compound  symmetry  theory  remark  formation energy [eV per atom]  measured
niobia  Pmmn  RPBE  doubtful: it includes the strain energy of another functional's geometry  -2.55  Nb2O5 (phase not stated): formation enthalpy = -454 kcal/mol (298 K)
W2MoSi6  C222  PBE  doubtful: it includes the strain energy of another functional's geometry  -0.33  -
Ta2VC3  Immm  r2SCAN  -  -0.66  -
CsBiF6  R-3  SevenNet-0 (machine-learned potential)  -  -2.21  -
YAl2N3  P-3m1  SevenNet-l3i5 (machine-learned potential)  -  -1.16  -
Pb2ZrNbO6  Fm-3m  PBEsol  -  -2.28  -
Mg2SSe  R-3m  PBE  doubtful: it includes the strain energy of another functional's geometry  -1.32  -
Nb2HfO6  P42/mnm  r2SCAN  doubtful: it includes the strain energy of another functional's geometry  -3.13  -